Simulation summary

1. CsYSTe (#160): DFT (PBEsol) formation enthalpy -1.63 eV atom⁻¹
2. Na2CaSnCl6 (#146): B3LYP+SOC calculated Eg (direct) 5.041 eV, GH 9.86 GPa, E_Hill 25.95 GPa, elastic stiffness constant C11 35.92 GPa, elastic stiffness constant C12 17.72 GPa, elastic stiffness constant C13 17.86 GPa
3. B1 CaO: HSE06+BSE n at 589 nm including e–h interaction 2.067 [measured: refractive index = 1.838 (lime, at 589 nm)]
4. NdTeF (Cmme): PBEsol+U maximum atom-resolved spin moment 2.937 Bohr magnetons